DFT results

Within optB88-vdW//r2SCAN+rVV10, the reaction MoCl5 → MoCl4* + Cl* at a full inhibitor layer of pivalic acid (bound by tBuCOOH → C5H9O2* + ½ H2; 3.9 per nm²), less one molecule per cell, on clean TiN (100) facet (1.78 nm² cell) (remark: not checked against measurements; the adsorbed precursor is ionized, so this holds only at about one per cell) is found to have an activation barrier from the adsorbed state of 0.59 eV.
the reaction H2O* + O* → 2 OH* on Ni-terminated δ-Ni2Si(100) (axes b < a < c) was studied in harmonic transition-state theory on optB88-vdW//rev-vdW-DF2 (remark: the same calculation in rev-vdW-DF2 missed its lab check on barriers), where its log10 of the forward rate constant in s⁻¹ at 200 °C, per site at unit coverages equals 9.0, its log10 of the forward rate constant in s⁻¹ at 300 °C, per site at unit coverages equals 9.3, its log10 of the forward rate constant in s⁻¹ at 400 °C, per site at unit coverages equals 9.6 and its common logarithm of the rate constant of the back reaction in s⁻¹ per site, at 300 °C and unit coverages equals 7.3.
Within r2SCAN on r2SCAN+rVV10 geometries, an O atom (bonded to C, and to Al of the surface) of intact adsorbed acetic acid on amorphous Al2O3 bearing 7.2 OH groups per square nanometer (coverage 0.90 per nm²) (remark: one small patch, and a learned potential made the glass; the surface is metastable, as it has a lower form) is found to have a Bader atomic charge q(O) in the electronic ground state of -1.33 e, an O Bader charge (core-hole state, incl. hole charge) of -0.76 e and an adsorbate's uptake of Bader electrons in response to core ionisation (overstates the charge transfer) of 0.12.
The reaction Ga(CH3)3(g) → Ga(CH3)2* + CH3* (dissociative adsorption; Ga(CH3)2 goes to the N atom and CH3 to the Ga atom) at two bonded surface atoms (bare Ga and bare N) on In-substituted bare GaN(10-10) (single In, nearest same-type top-layer site not bonded to the reaction site) (1.32 nm² cell) was studied in r2SCAN+rVV10 (remark: this method missed its lab check on barriers), where its activation energy from the adsorbed state equals 0.06 eV, its relative energy of the transition state (zero = separated reactants) equals -1.68 eV and its reverse activation barrier Ea(rev) equals 0.85 eV.
A Zn atom (neighbours O at 1.93, 1.98, 2.01 and 2.33 Å; nearest metal Zn at 2.73 Å; 3.74 Å from the defect) at an O vacancy (charge +1; the missing O was bonded to 2 Ga and 1 Zn; nearest metals Ga at 1.7 Å, Zn at 2.6 Å, Zn at 3.1 Å, Ga at 3.2 Å and Zn at 3.5 Å) in amorphous mixed oxide of indium, gallium and zinc in the atomic proportions 1:3:6 was studied in HSE06 on r2SCAN geometries (remark: a learned potential made the glass; this form is never the stable one in HSE06), where its atomic s spin population ρs in the PAW sphere equals 0.003 electrons, its p-projected spin density integrated over the atomic PAW sphere equals 0.000 electrons and its d-projected spin population within the atomic PAW sphere equals 0.000 electrons.
Mg and V co-doped wurtzite AlN (16.7% and 8.33% of cation sites, respectively) (stress-free, one quasi-random Al36Mg8V4N48 cell) was studied in r2SCAN+rVV10, where its c-axis longitudinal acoustic velocity with piezoelectric stiffening equals 9.97 km/s.
Within transition-state theory on rev-vdW-DF2//r2SCAN+rVV10, the reaction [C5H6O2]H* + Hf(NEtMe)4 → [C5H6O2]Hf(NEtMe)3* + HNEtMe (Hf(NEtMe)4 = tetrakis(ethylmethylamido)hafnium) at a full inhibitor layer of acetylacetone (enol) (bound by Hacac → C5H7O2* + ½ H2; 2.5 per nm²) on bare Ru(0001) (1.57 nm² cell, gas at 10 Pa) (remark: not checked against measurements; the top may be a constrained point on the way into the layer; with estimated vibrations) is found to have an Arrhenius activation energy of the reaction from the adsorbed state at 250 °C of 0.49 eV, a lg(k/s⁻¹) for the reaction starting from the adsorbed state, 250 °C of 5.0, a log10 of the reverse rate constant in s⁻¹ at 250 °C of 3.3 and a log10 of the reactive sticking probability at 250 °C of -6.9.
Within transition-state theory on ωB97M-V//r2SCAN+rVV10, the reaction Ru(CO)3(tmm·H)* + H2 → RuH(CO)3* + tmm·H2 on β-Si3N4(0001) with 6.0 OH and 6.0 NH per nm², carrying the product of O-H* + Ru(tmm)(CO)3 → O-Ru(CO)3(tmm·H)* (1.50 nm² cell, gas at 10 Pa) (remark: not checked against measurements; the slab has a lower form; with estimated vibrations) is found to have a log10(net TOF / s⁻¹) at 150 °C, without competing reactions of -13.7, a log10(net TOF / s⁻¹) at 250 °C, without competing reactions of -10.5, a log10(net TOF / s⁻¹) at 350 °C, without competing reactions of -8.4 and a log10(net TOF / s⁻¹) at 450 °C, without competing reactions of -6.8.
TiO2 (rutile) ((001) film strained 50% of the way to the lattice of WO2, space group I-4, the ideal rutile cell's axes a ≤ b) was studied in r2SCAN+rVV10 (remark: this method missed its lab check; r2SCAN+rVV10 missed a lab check of how strain shifts anatase's soft mode; undoped rutile TiO2 comes out much too soft), where its soft-mode wavenumber along a equals 115 cm⁻¹, its soft-mode frequency (E ∥ b) equals 115 cm⁻¹, its soft-mode wavenumber along c equals 151 cm⁻¹, its fractional soft-mode contribution to ε_ion along a equals 0.54, its soft-mode share of the b-axis lattice permittivity equals 0.54 and its soft-mode dielectric strength normalised to the sum over all polar phonons (E ∥ c) equals 0.90.
The reaction Si2H6(g) → SiH3* + SiH3* (dissociative adsorption; SiH3 goes to the C atom and SiH3 to the Si atom) at an atom of a step's edge and a top atom bonded to it (bare Si and bare C) on 4H-SiC(000-1) with single-bilayer steps and hydrogen passivation everywhere but the reaction site (2.62 nm² cell) was studied in rev-vdW-DF2//r2SCAN+rVV10 (remark: r2SCAN+rVV10 missed its lab check on barriers; other bonds change too; the product isn't quite the equation's), where its reverse activation barrier Ea(rev) equals 0.95 eV.
a freestanding (100)-oriented tetragonal HfO2 (P42/nmc) thin film with a thickness of 8 cation layers (indexed on a 3.6 × 3.6 × 5.2 Å cell, bare) was studied in r2SCAN+rVV10 (remark: not checked against measurements), where its ΔE_bulk of the parent phase relative to the m-phase (P21/c) equals 127.8 meV per cation.
Within r2SCAN+rVV10, an unsupported (110) slab of rutile GeO2 (space group P42/mnm) containing 4 cation layers (2×1 cell, with 1 H2O taken up on each face per 36 Å² cell) (remark: not checked against measurements) is found to have an expansion (+) or contraction (−) of the 1–2 cation layer spacing relative to bulk (numbering starts at the outermost layer, both faces averaged) of 0.6 % and an expansion (+) or contraction (−) of the 2–3 cation layer spacing relative to bulk (numbering starts at the outermost layer, both faces averaged) of 0.3 %.
Within PBE0-D3(BJ)/SMD//B3LYP-D4 with no outer waters, the aqueous conversion of [Hf(NO2)(OH)3(H2O)2] (distorted octahedral, singlet, ligand bound by 1 O) to [Hf(NO2)(OH)3(H2O)] (octahedral, singlet, ligand bound by 2 O) (balanced by liquid water; ligand, in any protonation state: nitrite) (remark: not checked against measurements) is found to have a standard Gibbs free energy change at 25 °C of 5.9 kJ mol⁻¹.
Ni3 adsorbed on single-layer 1T-SnS2 (lowest form found, including any reaction with the surface) was studied in r2SCAN+rVV10 (remark: an atom lies within the surface; it reacts with the surface, and a lower structure may well be missing), where its smallest Ni-Ni separation within the cluster equals 2.36 angstrom, its d_min to surface S equals 2.14 angstrom, its Bader net charge on the supported cluster (positive = electron-deficient) equals 0.82 e, its ms of the cluster (Hirshfeld, net) equals 0.0 μ_B and its adhesion energy from a single-point free-cluster reference at the supported geometry (positive if bound) equals 9.46 eV.
Within r²SCAN, interstitial aluminum diffusion in hexagonal ZrB2 (zirconium diboride) in P6/mmm, no. 191 is found to have a m_Al, lowest-energy state of 0.0 μ_B, a defect-induced volume change upon relaxation, lowest-energy state of 24.0 Å3, a shortest Al-B distance in the lowest-energy state of 2.05 angstrom and a shortest Al-Zr distance in the lowest-energy state of 2.63 angstrom.
Within RPBE//r2SCAN+rVV10, the reaction Mg* + BCl3(g) → [1 B in Mg's place, with 1 Cl adsorbed]* + MgCl2(g) at a top Mg atom (originally bonded to 5 O) on bare MgO(100) (1.41 nm² cell) (remark: not checked against measurements) is found to have a conversion energy ΔE_conv of 0.75 eV.
H-atom loss on electron ionization of gaseous Mo(O)H2 (products: Mo(O)H⁺ + H + 2 e⁻) was studied in ωB97M-V//ωB97X-D3(BJ) (remark: not checked against measurements), where its 0 K thermochemical limit for the reaction equals 10.84 eV.
Within r²SCAN, ZrO2:Gd (Pca2₁, 6.25% cation-site substitution, 1.56% of O sites vacant for charge balance) ((111) film at 0% biaxial strain, one quasi-random Zr30Gd2O63 cell, uniform polarization reversal with the polar and spacer layers swapping roles) (remark: the same calculation in r2SCAN+rVV10 missed its lab check; real films switch at far lower fields) is found to have an intrinsic coercive field from max. dE/dP along the path, forward switching of 5.1 MV/cm and an intrinsic Ec from the steepest slope of the path (backward) of 5.1 MV/cm.
Cu self-diffusion along the Σ3 (111)[1-10] symmetric tilt grain boundary in fcc Cu was studied in RPBE (remark: the same calculation in r2SCAN missed its lab check), where its V_Cu migration barrier along [1-10] equals 0.65 eV, its V_Cu migration barrier along [11-2] equals 0.65 eV, its self-interstitial migration barrier along [1-10] (Cu) equals 0.11 eV and its self-interstitial migration barrier along [11-2] (Cu) equals 0.11 eV.
Within scalar-relativistic r2SCAN, the isolated neutral S–Ga diatomic system (lowest electronic state found, spin-unrestricted) is found to have a net unpaired electron count at an internuclear distance of 1.8 Å of 1 and a net unpaired electron count at an internuclear distance of 2 Å of 1.
The reaction C5H13O2Si* + H2O → C5H14O3Si + H* at a full inhibitor layer of trimethoxy(propyl)silane (bound by Si(nPr)(OMe)3 + H* → SiC5H13O2* + CH4O; 2.0 per nm²) on amorphous TiO2 with 4.1 OH per nm² (1.46 nm² cell) was studied in HSE06-D3(BJ)//r2SCAN+rVV10 (remark: r2SCAN+rVV10 missed its lab check on layers' densities and losses; one patch of a glass that a learned potential made; the reference surface relaxed to a lower form), where its activation barrier from the adsorbed state equals 1.78 eV, its ΔETS (vs. separated reactants) equals 0.99 eV, its ΔE_rxn (separated reactants → adsorbed products) equals 0.20 eV, its reaction energy between isolated reactants and isolated products equals 1.47 eV and its energy cost of desorbing the volatile by-product equals 1.27 eV.
Within r2SCAN-D4//ωB97X-D3(BJ), the OH⁻ + SbO2 fragmentation channel in DEA to gaseous SbO2(OH) (remark: not checked against measurements) is found to have a 0 K thermochemical limit for the reaction of 1.10 eV.
the reaction CHOH* → COH* + H* on Rh(111) was studied in harmonic transition-state theory on RPBE//rev-vdW-DF2, where its log10 of the forward rate constant in s⁻¹ at 200 °C equals 12.6, its log10 of the forward rate constant in s⁻¹ at 300 °C equals 12.6, its log10 of the forward rate constant in s⁻¹ at 400 °C equals 12.7 and its common logarithm of the rate constant of the back reaction in s⁻¹ per site, at 300 °C and unit coverages equals 4.4.
the aqueous reaction HCl + Si(OH)3(OSiF(OH)2) → SiFCl(OH)2 + Si(OH)4 (undissociated molecules at 1 mol/L in pure water, no explicit solvent) was studied in LC-ωPBE-D3(BJ)/SMD//B3LYP-D4 (remark: checked against only a few measurements), where its ΔrG(25 °C) equals 18.8 kJ mol⁻¹.